Simulation summary

tetragonal (P42/nmc) Hf0.5Zr0.5O2 with Y on 6.25% of the cation sites and Ta on 6.25% of the cation sites, clamped to the polar phase's (001) plane at -2% biaxial strain, in its own lowest orientation, one quasi-random Hf14Zr14Y2Ta2O64 cell; r2SCAN+rVV10; mean interatomic distance from Zr to its bonded neighbors: 2.147 Å